DFT results

Calculations on a Li–Sn defect pair (Li<sub>Ga</sub>–Sn<sub>Ga</sub>) in β-Ga<sub>2</sub>O<sub>3</sub> (space group C2/m) (charge -1, on the Ga site with 6 O at 1.94 to 2.07 Å, atom: Li with 6 O at 1.98 to 2.32 Å, part of the defect) with r2SCAN yield a QTAIM atomic charge of Li in the ground state of 0.87 e.

With ωB97X-D3(BJ), we obtain for the reactant complex of the gas-phase protolysis Rh(CH2CHCHCH2)Cp + CH3C(O)OH → Rh(CH2CHCHCH2)(CH3C(O)O) + CpH (multiplicity = 1) a hydrogen–carbon distance for the bond that the reaction forms of 2.65 angstrom and a Mayer bond order of the H–C bond formed in the reaction of 0.03.

Calculations on the band of the W-Cl stretch of Cl bonded to Rh and W (mixed with the Rh-Cl stretch of Cl bonded to Rh and W; one mode per cell) at the reacting site after the step WCl5 → WCl4* + Cl* on clean Rh(111) (1.0 nm² per periodic cell) with PBEsol (remark: such values missed their lab check in r2SCAN+rVV10; the product may have lower forms) yield a harmonic frequency ω of 307 1/cm.

Calculations on Ni on the Y site in C-type Y<sub>2</sub>O<sub>3</sub> (on Y bonded to 6 O at 2.28 Å on average, magnetization 2 μB per cell at charge -1 and 1 μB per cell at charge -2, not the lowest-energy form at charge -2) with r2SCAN (remark: the host also self-traps holes; such energies were too low in their lab check) yield a vertical emission energy for radiative capture of a hole by the defect in charge state -2 of 2.12 eV.

Calculations on Sn on the Sb site in Al<sub>8</sub>SbAs<sub>7</sub> (space group F-43m) (alloy with ordered site occupancies) with DD-RSH-CAM (remark: a lower state may be missing; this method missed its lab check on levels) yield a zero-phonon line energy E<sub>ZPL</sub> for capture of an electron by the defect with charge 0 of 0.96 eV, an E<sub>rel</sub> (e⁻ capture at q = 0) of 0.29 eV, an average phonon energy ⟨ħω⟩ for electron trapping at a defect of charge 0 of 39 meV, a HR factor S, lower limit (e⁻ capture, charge state 0) of 7.5, a classical ΔE<sub>b</sub> for nonradiative electron capture at charge 0 of 0.37 eV and an emission maximum assuming radiative electron capture by a center of charge 0 of 0.66 eV.

With HSE06, we obtain for an Al–F defect pair (Al<sub>Ge</sub>–F<sub>O</sub>) in hexagonal GeO<sub>2</sub> (charge +1, spin 1/2, about C1 symmetry, nucleus: F with 1 Al at 1.77 Å and 1 Ge at 1.88 Å, part of the defect, 2.87 Å from the atom with the most spin) (remark: HSE06, which gave the structure, may spread the hole too far; in a test radical the isotropic part was over 25% off the all-electron value) an isotropic ¹⁹F hyperfine coupling constant of -8.54 MHz and a ¹⁹F dipolar hyperfine coupling T (A∥ = A<sub>iso</sub> + 2T) of 1.23 MHz.

With rev-vdW-DF2, we obtain for the reaction Ru(Me-amd)2(CO)2* → Ru(Me-amd)(CO)2* + Me-amd* on Ru(10-15) precovered with 23.6 B per nm² (1.69 nm² cell, Me-amd: N,N'-dimethylacetamidinate) (remark: this method missed its lab check on clean surfaces' barriers; the search may have missed a lower arrangement of the layer; the barrier may be too low, as DFT didn't follow the whole path; it binds differently on the clean surface; the clean surface's cell may differ in width) a change in transition-state energy from the clean surface, with both energies relative to the gas of 3.36 eV.

Calculations on (111) cleavage through a layer of substitutional Al on Cu sites in Cu (space group Fm-3m) (Γ_Al = 2.01 nm⁻² (1 per 9 primitive 2D cells), cell charge q = 0, cleaved between atomic planes spaced by 2.06 Å) with r2SCAN yield an ideal work of separation (rigid, fully separated) of 3.096 J/m2.